Crystal & Symmetry & Method & Hyperbolic bandwidth [eV] & Average interband contribution to Im(ε) in the 800–2500 nm range \\
\hline
Sc12Ni5Al & Immm & r2SCAN & 0.00 & 40 \\
La2Ni4InSi3 & P-4m2 & r2SCAN & 0.00 & 27 \\
Mg2Hf3Zr2 & Cmmm & r2SCAN & 0.00 & 51 \\
LaZn2Sn2 & Cmcm & r2SCAN & 0.00 & 42 \\
LaCu2Al & R-3m & r2SCAN & 0.00 & 34 \\
ZnGa4Bi & C2/m & r2SCAN & 0.00 & 60 \\
VNi6Zn5 & Cmmm & r2SCAN & 0.00 & 39 \\
LaMgPdSi2 & I-4m2 & r2SCAN & 0.00 & 21 \\